Computed values

kesterite-type Li2CuPS4 | LDA | elastic constant C33: 69.40 GPa | elastic constant C44: 32.28 GPa | highest zone-centre vibration of the computed cell: 512.5 cm⁻¹ | Poisson's ratio (Hill average): 0.328 | longitudinal speed of sound in a polycrystal: 5.382 km/s | transverse speed of sound in a polycrystal: 2.723 km/s
HfV3Si2C6 in P3m1 | HSE06 | elastic constant C33: 363.2 GPa | elastic constant C44: 48.35 GPa | Poisson's ratio (Hill average): 0.328 | longitudinal speed of sound in a polycrystal: 7.586 km/s | transverse speed of sound in a polycrystal: 3.840 km/s | elastic Debye temperature: 565.9 K
CaCuCN in P4/nmm, no. 129 | PBEsol | elastic constant C33: 300.1 GPa | elastic constant C44: 71.47 GPa | Poisson's ratio (Hill average): 0.277 | longitudinal speed of sound in a polycrystal: 6.918 km/s | transverse speed of sound in a polycrystal: 3.845 km/s | elastic Debye temperature: 568.6 K
LaRuNAs in P4/nmm, no. 129 | HSE06 | elastic constant C33: 337.1 GPa | elastic constant C44: 80.33 GPa | Poisson's ratio (Hill average): 0.275 | longitudinal speed of sound in a polycrystal: 5.874 km/s | transverse speed of sound in a polycrystal: 3.271 km/s | elastic Debye temperature: 421.3 K
La2Ni2AlSi in P4mm, no. 99 | HSE06 | elastic constant C33: 52.89 GPa | elastic constant C44: 16.56 GPa | Poisson's ratio (Hill average): 0.313 | longitudinal speed of sound in a polycrystal: 3.817 km/s | transverse speed of sound in a polycrystal: 1.993 km/s | elastic Debye temperature: 240.6 K
Rh3AuAl4 in P4/mmm | PBEsol | elastic constant C33: 236.6 GPa | elastic constant C44: 88.61 GPa | Poisson's ratio (Hill average): 0.316 | longitudinal speed of sound in a polycrystal: 5.651 km/s | transverse speed of sound in a polycrystal: 2.934 km/s | elastic Debye temperature: 407.3 K
BaInP in P3m1, no. 156 | PBEsol | elastic constant C33: 49.88 GPa | elastic constant C44: 29.69 GPa | Poisson's ratio (Hill average): 0.257 | longitudinal speed of sound in a polycrystal: 3.590 km/s | transverse speed of sound in a polycrystal: 2.054 km/s | elastic Debye temperature: 218.4 K
ZrNi6Al in P4/mmm, no. 123 | HSE06 | elastic constant C33: 260.1 GPa | elastic constant C44: 121.5 GPa | Poisson's ratio (Hill average): 0.313 | longitudinal speed of sound in a polycrystal: 6.014 km/s | transverse speed of sound in a polycrystal: 3.138 km/s | elastic Debye temperature: 458.9 K
Zr3AgZn2 in P4/mmm | HSE06 | elastic constant C33: 136.0 GPa | elastic constant C44: 65.81 GPa | Poisson's ratio (Hill average): 0.338 | longitudinal speed of sound in a polycrystal: 4.687 km/s | transverse speed of sound in a polycrystal: 2.318 km/s | elastic Debye temperature: 290.0 K
Cd2LaS3 in P-3m1 | HSE06 | elastic constant C33: 113.6 GPa | elastic constant C44: 26.90 GPa | Poisson's ratio (Hill average): 0.308 | longitudinal speed of sound in a polycrystal: 3.965 km/s | transverse speed of sound in a polycrystal: 2.087 km/s | elastic Debye temperature: 246.7 K
HfAsP in P4/nmm, no. 129 | PBEsol | elastic constant C33: 273.7 GPa | elastic constant C44: 36.19 GPa | Drude plasma energy (mean over directions): 4.875 eV | Drude plasma energy (in the basal plane): 5.694 eV | Drude plasma energy (along c): 2.536 eV | resistivity times mean free path, ρλ (mean over directions): 14.64 10⁻¹⁶ Ω m²
LaRh2PtB in P4/mmm | PBEsol | elastic constant C33: 337.2 GPa | elastic constant C44: 34.43 GPa | Drude plasma energy (mean over directions): 2.516 eV | Drude plasma energy (in the basal plane): 2.691 eV | Drude plasma energy (along c): 2.124 eV | resistivity times mean free path, ρλ (mean over directions): 51.34 10⁻¹⁶ Ω m²
Al6Si5 in R-3c, no. 167 | PBEsol | elastic constant C33: 169.8 GPa | elastic constant C44: 39.46 GPa | Poisson's ratio (Hill average): 0.273 | longitudinal speed of sound in a polycrystal: 7.587 km/s | transverse speed of sound in a polycrystal: 4.237 km/s | elastic Debye temperature: 525.9 K
Cd2SnSe4 in I-42m, no. 121 | PBEsol | elastic constant C33: 38.03 GPa | elastic constant C44: 20.68 GPa | Poisson's ratio (Hill average): 0.288 | longitudinal speed of sound in a polycrystal: 2.786 km/s | transverse speed of sound in a polycrystal: 1.520 km/s | elastic Debye temperature: 164.9 K
TiPtAg in P4/nmm, no. 129 | PBEsol | elastic constant C33: 265.1 GPa | elastic constant C44: 73.51 GPa | Drude plasma energy (mean over directions): 3.766 eV | Drude plasma energy (in the basal plane): 4.085 eV | Drude plasma energy (along c): 3.026 eV | resistivity times mean free path, ρλ (mean over directions): 16.20 10⁻¹⁶ Ω m²
Ta2MoWC3 in R3m, no. 160 | PBEsol | elastic constant C33: 514.0 GPa | elastic constant C44: 132.7 GPa | Poisson's ratio (Hill average): 0.291 | longitudinal speed of sound in a polycrystal: 6.098 km/s | transverse speed of sound in a polycrystal: 3.309 km/s | elastic Debye temperature: 485.8 K
NbNi5 in P-62m, no. 189 | PBEsol | elastic constant C33: 397.8 GPa | elastic constant C44: 76.00 GPa | Poisson's ratio (Hill average): 0.342 | longitudinal speed of sound in a polycrystal: 6.045 km/s | transverse speed of sound in a polycrystal: 2.960 km/s | elastic Debye temperature: 439.8 K
LaRh2Si2P in I4/mmm, no. 139 | PBEsol | elastic constant C33: 180.7 GPa | elastic constant C44: 7.42 GPa | Poisson's ratio (Hill average): 0.386
Cs2Cd2F4BrCl in I4mm | PBEsol | elastic constant C33: 39.52 GPa | elastic constant C44: 5.55 GPa | Poisson's ratio (Hill average): 0.379 | longitudinal speed of sound in a polycrystal: 3.158 km/s | transverse speed of sound in a polycrystal: 1.395 km/s | elastic Debye temperature: 159.5 K
NaLa2C3O9F in P-6m2 | PBEsol | elastic constant C33: 156.2 GPa | elastic constant C44: 23.92 GPa | Poisson's ratio (Hill average): 0.328 | longitudinal speed of sound in a polycrystal: 5.828 km/s | transverse speed of sound in a polycrystal: 2.947 km/s | elastic Debye temperature: 429.6 K
ZrCdGa2 in P4/mmm, no. 123 | PBEsol | elastic constant C33: 188.4 GPa | elastic constant C44: 52.36 GPa | Poisson's ratio (Hill average): 0.273 | longitudinal speed of sound in a polycrystal: 4.738 km/s | transverse speed of sound in a polycrystal: 2.646 km/s | elastic Debye temperature: 335.9 K
Zr5Zn in P-62m | r2SCAN | elastic constant C33: 166.6 GPa | elastic constant C44: 42.09 GPa | Poisson's ratio (Hill average): 0.293 | longitudinal speed of sound in a polycrystal: 4.801 km/s | transverse speed of sound in a polycrystal: 2.598 km/s | elastic Debye temperature: 308.9 K
Ti2RuPtGa2 in P-6m2 | PBEsol | elastic constant C33: 278.2 GPa | elastic constant C44: 25.51 GPa | Drude plasma energy (mean over directions): 4.541 eV | Drude plasma energy (in the basal plane): 4.277 eV | Drude plasma energy (along c): 5.026 eV | resistivity times mean free path, ρλ (mean over directions): 11.16 10⁻¹⁶ Ω m²
AgCd2GaS4 in I-42m | PBEsol | elastic constant C33: 79.05 GPa | elastic constant C44: 26.99 GPa | Poisson's ratio (Hill average): 0.365 | longitudinal speed of sound in a polycrystal: 4.370 km/s | transverse speed of sound in a polycrystal: 2.013 km/s | elastic Debye temperature: 238.2 K